ZrHf3C4 (space group Pm-3m, No. 221) by DFT (LDA) (remark: doubtful: it includes the strain energy of another functional's geometry) -> energy of mixing from ZrC and HfC in the Fm-3m structure 4.681 meV/atom